Simulation summary

[BEEF-vdW] ordered In0.25Ga0.75P (Pm-3m): average volume per atom = 19 Å^3/atom
[HSE06] Co7 Ir4 Mn1 W4 (Cm), far pair: mean density of states in a window of roughly ±0.4 eV centred on EF = 0.337 states/eV per atom, electron spin polarization in an energy window around EF = 32.93 %, net μ_spin per cell = 24.52 μB, largest local spin magnetic moment μ_spin = 3.686 μB
[HSE06] silver, (311)-cut slab, about 10 Å thick, with Pt for the outermost Ag: mean density of states in a window of roughly ±0.2 eV centred on EF = 0.306 states/eV per atom
[r²SCAN] CoAsO4 (Imma): me* = 1.14 m_e
[r²SCAN] C2 Hf3 Sb1 (P63/mmc), neutral Hf-site vacancy (3-fold site), 48-atom cell, from the pure elements: formation enthalpy = 3.9 eV
[HSE06] Al1 In6 P5 Sb2 (P1), As incorporated on the Sb sublattice (site 1 of 2), 1 in 4 (remark: doubtful: it includes the strain energy of another functional's geometry): energy of substitution = -0.5 eV
[PET-OMat-S (machine-learned potential)] In1 Mg7 (C2/m), neutral In-on-Mg antisite defect (next to 12 Mg), 32-atom cell, In-rich: formation enthalpy = -0.3 eV
[r²SCAN] Co3 Sn1 Ta2 (P63/mmc), (10-10) facet, 4.3 Å film: work function Φ = 4.1 eV
[r²SCAN+D3(BJ)] trigonal bismuth phosphate, Sb incorporated on the P sublattice, 1 in 6: energy of substitution = 5.4 eV
[PBEsol] Pt3Pd2, (110) film, about 8 Å thick ({100} on the underlying cubic axes), with Ni for the outermost Pd: total magnetic moment per atom = 0.3 Bohr magnetons per atom
[HSE12s] Co1 Ga4 La2 Ru3 (C222), Cu incorporated on the Ru sublattice (site 2 of 3), 1 in 9 (remark: doubtful: the average over energy may be far from the value at the Fermi level itself, and can even change the other way): mean density of states in a window of roughly ±0.4 eV centred on EF = 0.350 states/eV per atom
[r²SCAN] WPd8 (I4/mmm): E_f = -0.1 eV/atom
[r²SCAN] CaFeNiAs2, (100) film, about 8 Å thick, with Sb for the outermost As: mean density of states in a window of roughly ±0.2 eV centred on EF = 0.405 states/eV per atom, electron spin polarization in an energy window around EF = -2.86 %, largest local spin magnetic moment μ_spin = 2.795 μB
[HSE06] Fe2Pd6Cu (Fmmm), (010) surface, 10.9 Å film: work function Φ = 4.7 eV
[HSE06] Co2 Ga3 Ni1 (P-3m1) (remark: doubtful: it includes the strain energy of another functional's geometry): E_f = -0.3 eV/atom
[optPBE-vdW] S4 Sn1 Zr1, nanosheet: EA = 5.4 eV